* hexagonal La2O3, (Ge(La) + F(O)) complex, charge -1, spin 1/2, on the O site with 4 La at a mean 2.39 Å, about C1 symmetry, nucleus: O with 5 La at 2.39 to 2.85 Å, 3.44 Å from the atom with the most spin: hybrid DFT (HSE06) (remark: this charge is never the stable one) local p-channel spin population (PAW-sphere projection) 0.011 electrons
* (110) surface of tungsten with a 2×1 superstructure of oxygen in threefold hollows at half-monolayer coverage, C atom (in C2H6In; bonded to 3 H and In; one of 2 alike) of the adsorbed product of the step InMe3 → InMe2* + Me*, adsorbed at a surface density of 0.88 × 10¹⁴ per cm²: r²SCAN ΔSCF on r²SCAN+rVV10 geometries (remark: its lab check passed, but had no case like this; the product may have lower forms) C 1s core-level binding energy relative to EF (calibrated against one experimental peak) 283.15 eV
* dimerized Si(100) slab (2×1 reconstruction, one terminal H per dimer atom), band of the bend of SiH bonded to three Si (8 modes per cell) at the reacting site after the step Si-H* + Ru(EtCp)(dmpd) → Si-Ru(EtCp)* + Hdmpd (dmpd = 2,4-dimethylpentadienyl), 1.2 nm² per periodic cell: r²SCAN+rVV10 (remark: the product may have lower forms) ν̃_harm of the band's lowest-wavenumber component 598 1/cm, maximum harmonic wavenumber among the band's modes 642 1/cm
* Rh(CH2CHCH2)3* → Rh(CH2CHCH2)2(CH2CHCH)* + H* on Rh(211) precovered with 7.9 O/nm², slab cell with a surface area of 1.78 nm²: harmonic transition-state theory on RPBE//rev-vdW-DF2 (remark: may be too fast, as any rise to the separated fragments isn't counted) log10 of the reactive sticking probability at 300 °C, assuming no blocking by the layer -17.7
* clean Al(111) surface, surface Al atom (bonded to 7 Al, and to C of the adsorbate; 0.4 Å above the adsorbate-free surface's top heavy atom) beside intact adsorbed hexafluoroacetylacetone (enol), adsorbed at a surface density of 0.91 × 10¹⁴ per cm²: r²SCAN+rVV10 d_min(Al–Al) 2.79 Å, largest bond length d(Al–Al) 2.98 Å, surface–adsorbate Al–C bond length 2.16 Å
* 4H-CSi, (V(C) + Ge(Si)) complex, at the h site of Si and the k site of C, spin moment 1 μB in charge state +1 and 0 μB in charge state 0: r²SCAN + one-dimensional multiphonon theory with HSE06 coupling (remark: from an extrapolated curve; other routes probably dominate; such values missed their lab check badly, and real capture can be far faster) σn (direct multiphonon, 300 K, q = +1) 1.7e-16 cm²
* 2H-MoS2 (P63/mmc), C on S's site next to Ti on Mo's site, 2H polytype, at the measured lattice, charge 0, atom: Ti with 1 C at 2.05 Å and 5 S at 2.38 to 2.43 Å, part of the defect: DFT (r2SCAN) ground-state Bader charge of Ti 1.64 e
* GaSe-supported HfSSe layer (Se-Hf-S bottom to top) in AbbA CaB registry, site letters run upward, cations lowercase and anions uppercase, layers constrained to equal in-plane lattice constants: rev-vdW-DF2 with spin-orbit coupling (remark: not checked against measurements) vacuum-aligned VBM (upper-side vacuum as zero, at 0.14 of the Γ-to-K path) -5.813 eV, layer 1 contribution to the VBM (layers counted from the bottom) 80 %, layer 2 contribution to the VBM (layers counted from the bottom) 20 %, E_CBM(M) − E_vac (top side) -5.140 eV, wavefunction weight on layer 1 from the bottom at the conduction band edge Ec 1 %, wavefunction weight on layer 2 from the bottom at the conduction band edge Ec 99 %
* glassy InGaZnO4, Ga atom (bonded to 4 O; 3.79 Å from the defect) at an O vacancy with one H 3.5 Å away (charge -1; as H on metal; the missing O was bonded to 3 In and 1 Zn; the metals nearest to the vacant site are Zn at 1.5 Å, Zn at 1.7 Å, Zn at 1.8 Å, Zn at 2.4 Å and Zn at 3.2 Å): LAK on r²SCAN geometries (remark: such values missed their lab check; a learned potential made the glass; metals trap two of the electrons, and in HSE06 such forms are almost never as stable as charge +1; includes a lasting rearrangement of the glass) ⁷¹Ga C_Q 10.7 MHz
* polar Pca2₁ ZrO2 containing Nd on 6.25% of cation sites together with compensating O-site vacancies on 1.56% of O sites, (111) film with εxx = εyy = -2% in the film plane, one quasirandom Zr30Nd2O63 supercell, monodomain, index 1 for the long axis, index 3 for the polarization direction relative to fluorite: DFT (PBEsol) (remark: not checked against measurements) elastic constant C44 72 GPa, elastic constant C55 67 GPa, elastic constant C66 101 GPa
* clean GaSb (110) facet, reaction GaCl3(g) → GaCl2* + Cl* (dissociative adsorption; GaCl2 goes to the Sb atom and Cl to the Ga atom) at two bonded surface atoms (bare Ga and bare Sb), in-plane supercell area 1.58 nm²: ωB97M-V//r²SCAN+rVV10 (remark: r2SCAN+rVV10 missed its lab check on barriers) ΔE‡ (from the adsorbed state) 0.80 eV, TS energy vs. separated reactants -1.30 eV, ΔE‡_rev 0.48 eV
* the reaction SiH3Cl* → SiH3* + Cl* on Si-terminated PtSi(011) (axes b < a < c) precovered with 6.3 Cl per nm², 1.58 nm² cell: harmonic transition-state theory on RPBE//rev-vdW-DF2 (remark: the surface itself rearranges; the reactant is unbound in this method, so this means little) log10 kf(200 °C) in s⁻¹ -18.1, log10 kf(300 °C) in s⁻¹ -12.9, log10 kf(400 °C) in s⁻¹ -9.3
* interstitial F in the subsurface of ferromagnetic Co(0001), least strongly bound atom of the F adlayer (10.5 nm⁻², 5 per cell), lowest-energy site at a depth of 2.15 to 4.3 Å, other adatoms remaining on the surface: rev-vdW-DF2 (remark: metastable, as a structure with a displaced host atom lies lower) F vib. freq. (fixed host, min. of 3 modes) 374 1/cm, ν_mid(F) (middle of 3 modes, fixed host) 386 1/cm, F vib. freq. (fixed host, max. of 3 modes) 535 1/cm
* Br-terminated Ge(111) with one Br per top-layer Ge atom, etch step (*Ge)3GeBr + HF(g) → (*Ge)3GeF + HBr(g) (HF replacing Br), 1.25 nm² slab cell: ωB97M-V//r²SCAN+rVV10 (remark: not checked against measurements) adsorption energy of the unreacted molecule (negative = exothermic) -0.18 eV, reaction energy from the separated reactants to the separated products 0.57 eV, energy of the adsorbed products relative to the separated reactants, before desorption 0.30 eV, product desorption energy 0.27 eV
* β-Ga2O3, (Fe(Ga) + Be(Ga)) complex, charge -1, spin 5/2, on the Ga site with 4 O at a mean 1.84 Å and the Ga site with 6 O at a mean 2.00 Å, about C1 symmetry, nucleus: Ga with 6 O at 1.92 to 2.18 Å, 2.94 Å from the atom with the most spin: r²SCAN on HSE06 geometries (remark: the isotropic part lacks core polarization; in a test radical the isotropic part was over 25% off the all-electron value) isotropic hf interaction constant a of ⁶⁹Ga 6.66 MHz, ⁶⁹Ga anisotropic hyperfine parameter b (A∥ = a + 2b) 0.76 MHz
* Si dangling bond (backed by two Si and one O) with Sb in place of the Si near the interface of SiO2 on Si0.75Ge0.25(001) strained to Si, at a depth of 0.8 Å in the Si0.75Ge0.25 from interface 2: DFT (r2SCAN) (remark: one site in one model; not checked against measurements) passivation reaction energy (negative if exothermic) exchanging atoms with rhombohedral Sb and Si (Fermi level at mid-gap of Si0.75Ge0.25) 0.32 eV
* short-circuited Ru(0001)/HfO2(111)/Ru(0001) capacitor with a polar Pca2_1 film, 6 cation planes thick, hcp Ru strained to fit the film, abrupt single-domain model, polarization counted from cubic fluorite, with 1 O added for each outermost cation at its top interface: TASK on r²SCAN+rVV10 geometries (remark: not checked against measurements; such voltages were far off in lab checks, mostly with the wrong sign) (φn^top − φn^bottom)/e at zero displacement field 0.88 V
* HfO4Zr (#7), Au(Hf) center, polar orthorhombic phase, Hf and Zr in alternate (001) planes, charge -2, spin 1/2, about C1 symmetry, nucleus: Zr with 7 O at 2.05 to 2.23 Å, 3.44 Å from the atom with the most spin: DD-PBE0 on HSE06 geometries (remark: hardly checked against measurements for such a metal; the isotropic part lacks core polarization) b(⁹¹Zr) (axial hf coupling, A∥ = a + 2b) -0.26 MHz
* InAs(110) at zero adsorbate coverage, etch step CF3I(g) → CF3 (on 1 In) + I (on 1 As) (CF3I breaking its C-I bond), 1.57 nm² slab cell: r²SCAN+rVV10 (remark: not checked against measurements) barrier height measured from the adsorbed state 0.94 eV, ETS relative to the separated reactants 0.32 eV, activation barrier in the reverse direction 0.97 eV
* amorphous In-Ga-Zn oxide (In:Ga:Zn = 5:1:3), In atom (with a share of the trapped electrons; neighbours O at 2.08, 2.12, 2.17 and 2.59 Å; nearest metal In at 3.03 Å; 1.7 Å from the defect) at an O vacancy (charge 0; the missing O was bonded to 2 In, 1 Ga and 1 Zn; nearest metals In at 1.7 Å, In at 1.9 Å, Zn at 2.6 Å, Ga at 3.2 Å and Ga at 3.3 Å): LAK ΔSCF on r²SCAN geometries (remark: not checked against measurements; a learned potential made the glass) In 3d BE shift vs. mean In BE of the defect-free film -0.29 eV
* [Sn(H3SiO4)2(H2O)2]⁰(aq), seesaw, singlet, ligand bound by 2 O, protonated at O ×6; ligand, in any protonation state: silicate: ωB97M-V/SMD//B3LYP-D4 with no outer waters IAO partial charge of Sn 1.13 e, average IAO charge per H3SiO4 ligand -0.72 e, IAO charge per coordinated H2O (avg.) 0.15 e, net atomic charge of the most positive H from IAO population analysis 0.430 e
* tetragonal rutile O2Sn, (Ta(Sn) + Ga(Sn)) complex, charge +1, spin 1/2, about Cs symmetry, nucleus: Sn with 6 O at 2.00 to 2.19 Å, 2.19 Å from the atom with the most spin: r²SCAN on HSE06 geometries (remark: the isotropic part lacks core polarization) Fermi contact term of the ¹¹⁹Sn hyperfine interaction 120 MHz, axial component b of the tin-119 hyperfine tensor (A∥ = A_iso + 2b) 4.62 MHz
* AlN, (Ge(Al) + Be(Al)) complex, charge -1, spin 1/2, about Cs symmetry, nucleus: Ge with 4 N at 1.95 to 2.00 Å, part of the defect and with the most spin: hybrid DFT (HSE06) (remark: this charge is never the stable one; the isotropic part lacks core polarization) isotropic hyperfine coupling A_iso of the ⁷³Ge nucleus -495 MHz, ⁷³Ge anisotropic hf coupling A_aniso (A∥ = A_iso + 2A_aniso) -8.77 MHz
* two-layer SnSSe-on-GaSe stack in AbbA BcA order, S-Sn-Se from the bottom within SnSSe, site letters run upward, cations lowercase and anions uppercase, layers constrained to equal in-plane lattice constants: rev-vdW-DF2 with spin-orbit coupling (remark: not checked against measurements) vacuum-aligned VBM (upper-side vacuum as zero, at 0.21 of the Γ-to-K path) -5.726 eV, layer 1 contribution to the VBM (layers counted from the bottom) 86 %, layer 2 contribution to the VBM (layers counted from the bottom) 14 %, E_CBM(M) − E_vac (top side) -5.320 eV, wavefunction weight on layer 1 from the bottom at the conduction band edge Ec 4 %, wavefunction weight on layer 2 from the bottom at the conduction band edge Ec 96 %